First-principles data

| crystal | space group | system | theory | remark | result |
|---|---|---|---|---|---|
| amorphous InGaZnO₄ with a low mass density of 5.53 g cm⁻³ | - | In atom (bonded to 6 O at 2.05 to 2.46 Å), non-defective cell, melt-quench realization 6 | HSE06 on r2SCAN geometries | such values missed their lab check, which had only other elements; a learned potential made the glass | ¹¹⁵In quadrupolar coupling constant C_Q 180 MHz |
| wurtzite gallium nitride | No. 186 | defect pair of a gallium vacancy and gallium-site germanium, charge -1, spin 1/2, about Cs symmetry, nucleus: N with 3 Ga at 1.85 to 1.86 Å, 3.49 Å from the atom with the most spin, mean of 2 alike | DD-PBE0 on HSE06 geometries | - | ¹⁴N Fermi contact hyperfine constant 3.21 MHz; b(¹⁴N) in A∥ = a + 2b 1.79 MHz; ¹⁴N nuclear quadrupole coupling constant -2.21 MHz; Voronoi spin population of the atom 0.034 electrons |